Simulation summary

When tetragonal Pt9FeV2 [P4/mmm] is calculated with r2SCAN meta-GGA, the nearest neighbours (V–Pt) is 2.72 Å, the nearest neighbours (Fe–Pt) is 2.75 Å and the nearest neighbours (Pt–Pt) is 2.75 Å.
When Rb3AuAt2 [Immm] is calculated with r²SCAN+rVV10, the nearest neighbours (Rb–Au) is 3.48 Å and the nearest neighbours (Rb–At) is 3.67 Å.
When tetragonal ordered Mg0.75Zn0.25Ag3 [P4/mmm] is calculated with r2SCAN meta-GGA, the nearest neighbours (Ag–Ag) is 2.85 Å, the nearest neighbours (Ag–Zn) is 2.85 Å and the nearest neighbours (Mg–Ag) is 2.90 Å.
We ran r2SCAN meta-GGA on NaCaPS4 [P21/m] and found that its nearest neighbours (P–S) is 2.03 Å, its nearest neighbours (Ca–S) is 2.83 Å and its nearest neighbours (Na–S) is 2.93 Å.
When tetragonal RhNbTaTi [P4mm] is calculated with r2SCAN meta-GGA, the nearest neighbours (Ta–Rh) is 2.75 Å, the nearest neighbours (Ti–Rh) is 2.76 Å and the nearest neighbours (Ti–Nb) is 2.77 Å.
When orthorhombic Rh4FeMn3 [Pmmm] is calculated with r2SCAN meta-GGA, the nearest neighbours (Fe–Rh) is 2.59 Å and the nearest neighbours (Mn–Rh) is 2.62 Å.
When triclinic IrNiSe6 [P-1] is calculated with r2SCAN meta-GGA, the nearest neighbours (Ni–Se) is 2.30 Å, the nearest neighbours (Se–Se) is 2.31 Å and the nearest neighbours (Ir–Se) is 2.47 Å.
We ran r2SCAN meta-GGA on orthorhombic AuMg2As [Amm2] and found that its nearest neighbours (Mg–Au) is 2.66 Å, its nearest neighbours (Au–As) is 2.67 Å and its nearest neighbours (Mg–As) is 2.71 Å.
We ran r2SCAN meta-GGA on tetragonal Ni2MgY2 [P4/mbm] and found that its nearest neighbours (Ni–Ni) is 2.42 Å, its nearest neighbours (Y–Ni) is 2.86 Å and its nearest neighbours (Mg–Ni) is 2.94 Å.
We ran r2SCAN meta-GGA on full-Heusler GaNbRu2 and found that its nearest neighbours (Ru–Ga) is 2.67 Å and its nearest neighbours (Ru–Nb) is 2.67 Å.
We ran r²SCAN+U on triclinic Ni2Na2O5 [P1] and found that its nearest neighbours (Ni–O) is 1.85 Å and its nearest neighbours (Na–O) is 2.13 Å.
We ran r²SCAN+U on Sr5Fe3W2O15 [I4/m] and found that its nearest neighbours (W–O) is 1.90 Å, its nearest neighbours (Fe–O) is 1.93 Å and its nearest neighbours (Sr–O) is 2.55 Å.
We ran r2SCAN meta-GGA on monoclinic Sr2Ge2Si [C2/m] and found that its nearest neighbours (Ge–Si) is 2.46 Å, its nearest neighbours (Ge–Ge) is 2.50 Å, its nearest neighbours (Sr–Ge) is 3.08 Å and its nearest neighbours (Sr–Si) is 3.12 Å.
We ran r²SCAN+rVV10 on monoclinic ZnN4H8Cl2 [C2/m] and found that its nearest neighbours (N–H) is 1.02 Å, its nearest neighbours (Zn–N) is 2.15 Å and its nearest neighbours (H–Cl) is 2.39 Å.
We ran r2SCAN meta-GGA on orthorhombic WMgCa2N4 [Pmn21] and found that its nearest neighbours (W–N) is 1.84 Å, its nearest neighbours (Mg–N) is 2.04 Å and its nearest neighbours (Ca–N) is 2.28 Å.
When monoclinic Ba2CdO6H6 [P21/c] is calculated with r2SCAN meta-GGA, the nearest neighbours (O–H) is 0.97 Å, the nearest neighbours (Cd–O) is 2.24 Å and the nearest neighbours (Ba–O) is 2.69 Å.
We ran r2SCAN meta-GGA on orthorhombic SnZn3La2 [Fmmm] and found that its nearest neighbours (Zn–Zn) is 2.54 Å, its nearest neighbours (Zn–Sn) is 2.72 Å, its nearest neighbours (La–Zn) is 3.23 Å and its nearest neighbours (La–Sn) is 3.35 Å.
We ran r2SCAN meta-GGA on V2RhPd2Pt [Pmc21] and found that its nearest neighbours (V–Rh) is 2.60 Å, its nearest neighbours (V–Pt) is 2.62 Å, its nearest neighbours (V–Pd) is 2.68 Å and its nearest neighbours (Pd–Pd) is 2.71 Å.
When hexagonal Mo3Zn2O8 [P63mc] is calculated with r²SCAN+U, the nearest neighbours (Zn–O) is 1.94 Å and the nearest neighbours (Mo–O) is 1.95 Å.
We ran r2SCAN meta-GGA on Sr5InAl2 [I4/mcm] and found that its nearest neighbours (Al–Al) is 2.54 Å, its nearest neighbours (Sr–Al) is 3.45 Å and its nearest neighbours (Sr–In) is 3.63 Å.
We ran r2SCAN meta-GGA on tetragonal PtPdNiTa [I-4m2] and found that its nearest neighbours (Pd–Pt) is 2.71 Å and its nearest neighbours (Ta–Ni) is 2.71 Å.
When triclinic Ir5Rh5Fe2 [P-1] is calculated with r2SCAN meta-GGA, the nearest neighbours (Fe–Ir) is 2.66 Å, the nearest neighbours (Ir–Ir) is 2.66 Å, the nearest neighbours (Rh–Ir) is 2.66 Å and the nearest neighbours (Fe–Rh) is 2.67 Å.
When monoclinic In2ZnS4 [P2/m] is calculated with r²SCAN+rVV10, the nearest neighbours (Zn–S) is 2.32 Å and the nearest neighbours (In–S) is 2.42 Å.
We ran r2SCAN meta-GGA on trigonal ordered Hf1.5Zr0.5InC [P3m1] and found that its nearest neighbours (Hf–C) is 2.26 Å, its nearest neighbours (Zr–C) is 2.30 Å and its nearest neighbours (Hf–In) is 3.13 Å.
When monoclinic Ba2TeS4 [P21/m] is calculated with r²SCAN+rVV10, the nearest neighbours (Te–S) is 2.35 Å and the nearest neighbours (Ba–S) is 3.12 Å.
When tetragonal AuMg2Sc [P4mm] is calculated with r2SCAN meta-GGA, the nearest neighbours (Sc–Au) is 2.85 Å, the nearest neighbours (Mg–Au) is 2.92 Å and the nearest neighbours (Mg–Mg) is 3.04 Å.
We ran r2SCAN meta-GGA on hexagonal Ir3SrB2 [P6/mmm] and found that its nearest neighbours (Ir–B) is 2.20 Å and its nearest neighbours (Sr–Sr) is 2.93 Å.
We ran r2SCAN meta-GGA on hexagonal SnCuZr [P63mc] and found that its nearest neighbours (Cu–Sn) is 2.61 Å and its nearest neighbours (Zr–Cu) is 2.85 Å.
We ran r2SCAN meta-GGA on orthorhombic Zn3Rh4Mn [Pmmm] and found that its nearest neighbours (Mn–Rh) is 2.58 Å and its nearest neighbours (Rh–Zn) is 2.59 Å.
When monoclinic Mn5LiI12 [C2/m] is calculated with r²SCAN+U+rVV10, the nearest neighbours (Mn–I) is 2.88 Å and the nearest neighbours (Li–I) is 2.95 Å.
When hexagonal Al6Zn3La2 [P-62m] is calculated with r2SCAN meta-GGA, the nearest neighbours (Zn–Al) is 2.52 Å and the nearest neighbours (La–Zn) is 3.25 Å.
We ran r²SCAN+rVV10 on trigonal Sc2BaP2 [P-3m1] and found that its nearest neighbours (Sc–P) is 2.62 Å and its nearest neighbours (Ba–P) is 3.33 Å.